[r2SCAN+rVV10] WS2 [P63/mmc], 2H polytype, in tension along [2-1-10], other stresses relaxed: bond distance r_W–S (bond with the largest elongation, ε_tensile = 0%) = 2.406 Å, bond distance r_W–S (bond with the largest elongation, ε_tensile = 1%) = 2.412 Å, bond distance r_W–S (bond with the largest elongation, ε_tensile = 2.5%) = 2.420 Å, bond distance r_W–S (bond with the largest elongation, ε_tensile = 5%) = 2.434 Å, bond distance r_W–S (bond with the largest elongation, ε_tensile = 7.5%) = 2.450 Å, bond distance r_W–S (bond with the largest elongation, ε_tensile = 10%) = 2.465 Å